r²SCAN+U+rVV10 run on V(BF4)2 (space group #12) finished: magnetic moment per atom = 0.27 Bohr magnetons per atom
r²SCAN+U run on CaMnRuO6 (space group #149) finished: magnetic moment per atom = 0.11 Bohr magnetons per atom
r²SCAN+U+rVV10 run on Al2TiI6Br2 (space group C2/m) finished: magnetic moment per atom = 0.00 Bohr magnetons per atom
r²SCAN+U run on Eu2NiMnO6 double perovskite finished: magnetic moment per atom = 1.70 Bohr magnetons per atom
r2SCAN run on Mn13Si3 (space group #99) finished: magnetic moment per atom = 0.00 Bohr magnetons per atom
r2SCAN run on MnTi3S6 (space group #163) finished: magnetic moment per atom = 0.32 Bohr magnetons per atom
r²SCAN+U run on CrVAsO6 (space group #102) finished: magnetic moment per atom = 0.00 Bohr magnetons per atom
r2SCAN run on LiNpSeS (space group #160) finished: magnetic moment per atom = 1.00 Bohr magnetons per atom
r²SCAN+U run on Tl2MnVF6 (space group #225) finished: magnetic moment per atom = 0.20 Bohr magnetons per atom
r2SCAN run on FeCo3B4 (space group #6) finished: magnetic moment per atom = 0.13 Bohr magnetons per atom
r²SCAN+rVV10 run on CuMnIn2Se4 (space group #121) finished: magnetic moment per atom = 0.56 Bohr magnetons per atom
r2SCAN run on CaAg5F8 (space group #82) finished: magnetic moment per atom = 0.07 Bohr magnetons per atom
r2SCAN run on U4Os7Ge6 (space group #229) finished: magnetic moment per atom = 0.43 Bohr magnetons per atom
r2SCAN run on Sr2Cu2CoO2Se2 (space group #139) finished: magnetic moment per atom = 0.00 Bohr magnetons per atom
r2SCAN run on TaNb2Mn8Al (space group #156) finished: magnetic moment per atom = 0.00 Bohr magnetons per atom
r2SCAN run on Na2YF6 (space group P-62m) finished: magnetic moment per atom = 0.11 Bohr magnetons per atom
r²SCAN+rVV10 run on CuMnSnTe3 (space group P21/m) finished: magnetic moment per atom = 0.71 Bohr magnetons per atom
r2SCAN run on Ba3Yb2MoO9 (space group #164) finished: magnetic moment per atom = 0.00 Bohr magnetons per atom
r2SCAN run on CrCoAs2 (space group #164) finished: magnetic moment per atom = 0.82 Bohr magnetons per atom
r²SCAN+rVV10 run on C2H8CoMoN2O4 (space group #14) finished: magnetic moment per atom = 0.17 Bohr magnetons per atom
r²SCAN+rVV10 run on TlAgUSe4 (space group #2) finished: magnetic moment per atom = 0.22 Bohr magnetons per atom
r2SCAN run on RbAg2ZnF8 (space group #2) finished: magnetic moment per atom = 0.08 Bohr magnetons per atom
r2SCAN run on V6CrNi (space group Cmmm) finished: magnetic moment per atom = 0.04 Bohr magnetons per atom
r2SCAN run on Fe3Si (space group I4/mmm) finished: magnetic moment per atom = 1.85 Bohr magnetons per atom [measured: Fe3Si (DO3, Fm-3m): saturation moment per atom 1.2 μB (extrapolated to 0 K)]
r2SCAN run on K5AmO6 (space group #12) finished: magnetic moment per atom = 0.17 Bohr magnetons per atom
r²SCAN+U run on BaNi(CO3)2 (space group #148) finished: magnetic moment per atom = 0.00 Bohr magnetons per atom
r2SCAN run on Ca2NiIr4Ge3 (space group P-4m2) finished: magnetic moment per atom = 0.03 Bohr magnetons per atom
r²SCAN+rVV10 run on Rb2Ag2USe4 (space group #12) finished: magnetic moment per atom = 0.00 Bohr magnetons per atom
r²SCAN+rVV10 run on Cs2MnNp2Se6 (space group #12) finished: magnetic moment per atom = 0.00 Bohr magnetons per atom
r²SCAN+rVV10 run on KNa2NpCl6 (space group #146) finished: magnetic moment per atom = 0.40 Bohr magnetons per atom
r2SCAN run on PaNi2H6 (space group P6/mmm) finished: magnetic moment per atom = 0.16 Bohr magnetons per atom
r2SCAN run on Ba10Al3Ge7 (space group #193) finished: magnetic moment per atom = 0.04 Bohr magnetons per atom